First-principles data

crystal & space group & system & functional & mean electron mass [m_e] \\
\hline
tetragonal mercurous iodide (HgI) & I4/mmm, no. 139 & - & rev-vdW-DF2 & 0.18 \\
C6H10F6N2Si & P2/c & - & r2SCAN+D3(BJ) & 2.43 \\
hexagonal ordered Hg$_{0.5}$Zn$_{0.5}$S & P6$_{3}$mc, no. 186 & - & LDA & 0.06 \\
monoclinic C$_{2}$H$_{9}$N$_{4}$Te$_{4}$P & Cc, no. 9 & under 2.5 GPa & HSE06+D3(BJ) & 1.39 \\
tetragonal CdPb$_{4}$S$_{5}$ & I4/mmm, no. 139 & +2% [100] uniaxial strain & GGA-PBEsol & 0.23 \\
monoclinic Ga$_{2}$Al$_{4}$P$_{5}$As & Cm, no. 8 & +3% (001) biaxial strain & mBJ & 0.46 \\
orthorhombic MgHgZnTe$_{3}$ & Imm2, no. 44 & under +3.6% shear between [010] and [001] & HSE & 0.11 \\
rhombohedral SnReF$_{6}$ & R$\bar{3}$, no. 148 & at the lattice parameters of PbReF$_{6}$ & GGA-PBEsol & 1.89 \\
orthorhombic NaCa$_{2}$BiO$_{5}$ & Immm, no. 71 & - & mBJ & 0.95 \\
monoclinic Mg$_{4}$CdZnS$_{6}$ & P2/m, no. 10 & - & TASK & 0.38 \\
hexagonal BaHTeI & P6$_{3}$mc, no. 186 & - & MS-B86bl & 0.81 \\
monoclinic benzene (C6H6) & P21/c & -1.5% biaxial strain in the (001) plane & r2SCAN+D3(BJ) & 1.43 \\